the Bethe-Salpeter equation for an X-ray absorption spectrum (on r2SCAN's bands) run on (HF)(NF3) in P2_1 finished: BSE absorption cross-section at the first N K-edge peak = 25.493 Mb
the Bethe-Salpeter equation for an X-ray absorption spectrum (on r2SCAN's bands) run on (NF4)(HF2) in I-4m2 finished: BSE absorption cross-section at the first N K-edge peak = 30.466 Mb
the Bethe-Salpeter equation for an X-ray absorption spectrum (on r2SCAN's bands) run on zinc carbodiimide in I-4m2, element: N finished: BSE absorption cross-section at the first N K-edge peak = 3.518 Mb
the Bethe-Salpeter equation for an X-ray absorption spectrum (on r2SCAN's bands) run on NH3F in R-3m finished: BSE absorption cross-section at the first N K-edge peak = 5.590 Mb
the Bethe-Salpeter equation for an X-ray absorption spectrum (on r2SCAN's bands) run on Ga(NH3)2F3 in C2/m finished: BSE absorption cross-section at the first N K-edge peak = 4.054 Mb
the Bethe-Salpeter equation for an X-ray absorption spectrum (on r2SCAN's bands) run on (HF)3(NF3) in R-3 finished: BSE absorption cross-section at the first N K-edge peak = 25.222 Mb